Computed values

the gas-phase release of a singly charged chlorine cation from TaCl4(OSiH3)⁺ to form TaCl3(OSiH3) was studied in ωB97M-V//ωB97X-D3(BJ) (remark: not checked against measurements), where its ΔE_diss(0 K) equals 6.91 eV.

the gas-phase dissociation Hf(OiPr)4⁺ → Hf(OiPr)3⁺ + OiPr was studied in ωB97M-V//ωB97X-D3(BJ) (remark: not checked against measurements), where its ΔE_diss(0 K) equals 2.20 eV.